Simulation summary

YNi4B (P6/mmm, #191) | r2SCAN | fraction of incident solar radiation absorbed by a flat surface 37 % | LSPR quality factor −ε′/ε″ (λ = 250 nm) 0.35 | spectral reflectance at 250 nm 45 % | visible light transmittance of a film 10 nm thick 21 %